First-principles data

InLiSi (space group F4̄3m, No. 216) | HSE | calculated Eg: 0.53 eV
AlCoY₂O₆ (space group P2₁/c, No. 14) | HSE | calculated Eg: 4.22 eV
Zr₆CI₁₂ (space group R3̄, No. 148) | r²SCAN+rVV10 | calculated Eg: 0.33 eV
NbTiBaNaO₆ (space group F4̄3m, No. 216) | HSE | calculated Eg: 3.05 eV
ordered Sr₂Ge₀.₅Si₀.₅ (space group R3̄m, No. 166) | HSE | calculated Eg: 0.76 eV
Fr₃OI (space group P6₃/mmc, No. 194) | r²SCAN+rVV10 | calculated Eg: 1.78 eV
alpha-zinc phosphate | HSE | calculated Eg: 5.58 eV
ThAgLi₂Cl₈ (space group P1̄, No. 2) | HSE | calculated Eg: 1.56 eV
RbCeSe2 (space group R-3m) | HSE | calculated Eg: 3.03 eV
CeSr₃Na₂O₆ (space group C2/m, No. 12) | HSE | calculated Eg: 4.21 eV
WGdSr₂O₆ (space group C2/m, No. 12) | HSE | calculated Eg: 1.18 eV
AgSbOS (space group Pbcm) | HSE | calculated Eg: 2.26 eV